With RPBE, we obtain for diffusion of the interstitial C along the Σ3 (111)[1-10] symmetric tilt grain boundary in fluorite NiSi2 (remark: not checked against measurements; some host atoms leave their sites in the lowest form) a segregation energy referenced to the identical defect in bulk NiSi₂ (negative values favor segregation) of -1.21 eV.